Q: What does DFT (r2SCAN) give for intermetallic AgNi8In3 (space group R3m, rhombohedral) (pressurized to 10 GPa)?
A: The unit-cell parameter a is 4.750 angstrom, the length of lattice vector c is 23.25 angstrom, the ρ_calc is 10.11 g/cm^3, the nearest-neighbor distance averaged over all atoms is 2.492 angstrom, the minimum first-shell distance around Ag is 2.761 angstrom and the maximum distance from Ag to its first-shell neighbors is 2.869 angstrom.

Q: What does DFT (r2SCAN) give for Cr4SiN3 (space group P63/mmc) (remark: not the ground state)?
A: The ρ_calc is 5.766 g/cm^3, the nearest-neighbor distance averaged over all atoms is 2.100 angstrom, the unit-cell parameter a is 2.900 angstrom, the length of lattice vector c is 21.99 angstrom and the average of the 12 shortest interatomic distances from the Si site is 2.716 angstrom.

Task: estimate the r2SCAN+D3(BJ) result for the aluminum gallium lead bromide AlGaPbBr6 (space group R3, rhombohedral) (uniaxial strain ε = +0.5% along [11-20]).
Answer: calculated bandgap energy 3.1 eV

Q: What does DFT (LDA) give for ScSF (space group Pmmn)?
A: The calculated lowest direct bandgap is 1.987 eV.

Task: estimate the hybrid DFT (HSE06) result for intermetallic V8Pt (space group I4/mmm, tetragonal).
Answer: mean density of states in a window of roughly ±0.2 eV centred on EF 0.718 states/eV per atom

Task: estimate the PET-OMAD-S+D3(BJ) (machine-learned potential) result for Rh4BiP3S4 (space group R3).
Answer: cell volume per atom 15 Å3/atom

Task: estimate the PET-MAD-S 1.6 (machine-learned potential) result for HfTiPd2Ni2Al2 (space group Pmn21, orthorhombic) (biaxially strained by +2% in the (001) plane, cell otherwise fixed).
Answer: E(ε) − E(0) 10.33 meV atom⁻¹ and average in-plane normal stress (+ tensile, − compressive) 5.672 GPa

Task: estimate the HSE12s result for BaAuGa2 (space group Cmcm) (on the lattice of BaCuGa2).
Answer: calculated bandgap energy 0.0 eV